{"formula": "Mg6Zn2N", "sg": "P4/mmm", "xc": "SevenNet-0 (machine-learned potential)", "elastic tensor component C44 [GPa]": 14.13, "ν (Hill average)": 0.360, "polycrystalline longitudinal sound velocity [km s⁻¹]": 4.765, "isotropic aggregate V_S [km s⁻¹]": 2.227, "Debye characteristic temperature from elastic data [K]": 285.0}
{"formula": "Y3GaAl2N6", "sg": "P3m1", "xc": "MACE-MPA-0 (machine-learned potential)", "elastic tensor component C44 [GPa]": 17.94, "ν (Hill average)": 0.390, "polycrystalline longitudinal sound velocity [km s⁻¹]": 5.958, "isotropic aggregate V_S [km s⁻¹]": 2.526, "Debye characteristic temperature from elastic data [K]": 347.7}
{"formula": "AgTl2AsTe2", "sg": "I-4m2", "xc": "PET-MAD-S 1.6 (machine-learned potential)", "elastic tensor component C44 [GPa]": 17.13, "ν (Hill average)": 0.374, "polycrystalline longitudinal sound velocity [km s⁻¹]": 2.897, "isotropic aggregate V_S [km s⁻¹]": 1.300, "Debye characteristic temperature from elastic data [K]": 135.2}
{"formula": "scheelite-type SrWO4", "xc": "PET-OMAD-S (machine-learned potential)", "elastic tensor component C44 [GPa]": 29.90, "ν (Hill average)": 0.310, "polycrystalline longitudinal sound velocity [km s⁻¹]": 4.130, "isotropic aggregate V_S [km s⁻¹]": 2.166, "Debye characteristic temperature from elastic data [K]": 296.3}
{"formula": "MnSnAl", "sg": "P4_2/mmc", "xc": "r²SCAN", "remark": "doubtful", "elastic tensor component C44 [GPa]": 50.77, "ν (Hill average)": 0.236, "polycrystalline longitudinal sound velocity [km s⁻¹]": 4.884, "isotropic aggregate V_S [km s⁻¹]": 2.872, "Debye characteristic temperature from elastic data [K]": 355.7}
{"formula": "Ag2HgSe4", "sg": "I4_1/a", "xc": "GGA-PBEsol", "elastic tensor component C44 [GPa]": 1.37, "ν (Hill average)": 0.433}
{"formula": "Sr2RuN2", "sg": "I4/mmm", "xc": "PET-MAD-S 1.6 (machine-learned potential)", "elastic tensor component C44 [GPa]": 29.25, "ν (Hill average)": 0.321, "polycrystalline longitudinal sound velocity [km s⁻¹]": 4.420, "isotropic aggregate V_S [km s⁻¹]": 2.271, "Debye characteristic temperature from elastic data [K]": 282.8}
{"formula": "NbPd6Sn", "sg": "P4/mmm", "xc": "MACE-MPA-0 (machine-learned potential)", "elastic tensor component C44 [GPa]": 76.70, "ν (Hill average)": 0.312, "polycrystalline longitudinal sound velocity [km s⁻¹]": 4.806, "isotropic aggregate V_S [km s⁻¹]": 2.514, "Debye characteristic temperature from elastic data [K]": 331.1}
{"formula": "RuCu2Al3", "sg": "P-3m1", "xc": "PET-MAD-S 1.6 (machine-learned potential)", "elastic tensor component C44 [GPa]": 56.85, "ν (Hill average)": 0.290, "polycrystalline longitudinal sound velocity [km s⁻¹]": 5.990, "isotropic aggregate V_S [km s⁻¹]": 3.255, "Debye characteristic temperature from elastic data [K]": 460.3}
{"formula": "ScGa2AlN4", "sg": "I-4", "xc": "PET-MAD-S 1.6+D3(BJ) (machine-learned potential)", "elastic tensor component C44 [GPa]": 126.7, "ν (Hill average)": 0.296, "polycrystalline longitudinal sound velocity [km s⁻¹]": 7.938, "isotropic aggregate V_S [km s⁻¹]": 4.270, "Debye characteristic temperature from elastic data [K]": 624.4}
{"formula": "LuSc3O6", "sg": "R3", "xc": "MACE-MPA-0 (machine-learned potential)", "elastic tensor component C44 [GPa]": 84.83, "ν (Hill average)": 0.285, "polycrystalline longitudinal sound velocity [km s⁻¹]": 7.073, "isotropic aggregate V_S [km s⁻¹]": 3.880, "Debye characteristic temperature from elastic data [K]": 557.2}
{"formula": "Cs2AuCl", "sg": "R3m", "xc": "PET-MAD-S 1.6 (machine-learned potential)", "elastic tensor component C44 [GPa]": 8.92, "ν (Hill average)": 0.324, "polycrystalline longitudinal sound velocity [km s⁻¹]": 1.955, "isotropic aggregate V_S [km s⁻¹]": 0.998, "Debye characteristic temperature from elastic data [K]": 94.15}
{"formula": "Rb4SeTe", "sg": "P4/mmm", "xc": "PET-MAD-S 1.6 (machine-learned potential)", "elastic tensor component C44 [GPa]": 5.40, "ν (Hill average)": 0.298, "polycrystalline longitudinal sound velocity [km s⁻¹]": 2.611, "isotropic aggregate V_S [km s⁻¹]": 1.401, "Debye characteristic temperature from elastic data [K]": 128.9}
{"formula": "MgScIrRh", "sg": "F-43m", "xc": "GGA-PBEsol", "elastic tensor component C44 [GPa]": 82.75, "ν (Hill average)": 0.299, "polycrystalline longitudinal sound velocity [km s⁻¹]": 5.085, "isotropic aggregate V_S [km s⁻¹]": 2.725, "Debye characteristic temperature from elastic data [K]": 364.0}
{"formula": "TaNb", "sg": "Fd-3m", "xc": "BEEF-vdW", "elastic tensor component C44 [GPa]": 49.02, "ν (Hill average)": 0.370, "polycrystalline longitudinal sound velocity [km s⁻¹]": 4.504, "isotropic aggregate V_S [km s⁻¹]": 2.046, "Debye characteristic temperature from elastic data [K]": 260.7, "experiment": "Nb0.5Ta0.5 (alloy, Im-3m): Debye temperature = 261 K"}
{"formula": "TiMnPb", "sg": "P6_3/mmc", "xc": "GGA-PBEsol", "remark": "doubtful", "elastic tensor component C44 [GPa]": 39.18, "maximum site-projected spin moment [μB]": 2.993}